Calculated properties

monoclinic HfO2 [P21/c], interstitial Cu, net spin 0 μB at charge +1 and 1 μB at charge 0; HSE (remark: one charge is never the lowest (negative U); the host also self-traps holes; such values missed their lab check); emission width at 0 K (hole capture at charge 0): 0.54 eV